DFT results

D022 VAl₃, [100]–[001] shear strain: +2.4%
functional: WC
density of states within about 0.2 eV of the Fermi energy: 0.250 states/eV per atom
average vF: 1.992 10⁵ m/s

C5FeO5 (space group C2/c)
functional: HSE06+D3
calculated lowest direct band-gap energy E_dir: 4.939 eV